Compound & Space group & Case & Theory & Result \\
\hline
FeCo4Pd3Pt3Cu & Pm & - & r²SCAN+rVV10 & density of states within about 0.4 eV of the Fermi level 0.715 states/eV per atom; spin polarisation near the Fermi level -59.56 %; largest spin moment on one atom 3.366 μB \\
Sc₄TiAl₃ & #123 & neutral Sc-site vacancy, calculated in a cell of 32 atoms & HSEsol & density of states within about 0.4 eV of the Fermi level 0.437 states/eV per atom; spin polarisation near the Fermi level -2.88 %; net spin moment of the cell 12.6 μB; largest spin moment on one atom 1.953 μB \\
Ca3Ag2Al9 & C2/m & neutral Ca vacancy (12-fold site), 28-atom cell & DFT-PBEsol & density of states within about 0.4 eV of the Fermi level 0.291 states/eV per atom \\
LaYPo₂ & #123 & - & DFT-PBEsol & density of states within about 0.4 eV of the Fermi level 0.719 states/eV per atom; highest zone-centre vibration of the computed cell 147.8 cm⁻¹ \\
Ta₂WVS₈ & #25 & neutral Ta-site vacancy (site 2 of 2), calculated in a cell of 24 atoms & r²SCAN+D3(BJ) & density of states within about 0.4 eV of the Fermi level 0.446 states/eV per atom; spin polarisation near the Fermi level 6.61 %; net spin moment of the cell 0.452 μB; largest spin moment on one atom 0.485 μB \\
CoNi₂Sn₄ & #166 & - & HISS & density of states within about 0.4 eV of the Fermi level 0.333 states/eV per atom \\
CrPt₁₂Sn₃ & #123 & Pt-site Ir (site 2 of 5), on 1 of 24 sublattice sites & DFT-r2SCAN & density of states within about 0.4 eV of the Fermi level 0.668 states/eV per atom; spin polarisation near the Fermi level 32.82 %; net spin moment of the cell 6.251 μB; largest spin moment on one atom 3.305 μB \\
ZrTiSe₂Te₂ & #156 & neutral Te-on-Se antisite (next to 3 Zr), calculated in a cell of 24 atoms & r²SCAN+D3(BJ) & density of states within about 0.4 eV of the Fermi level 0.357 states/eV per atom \\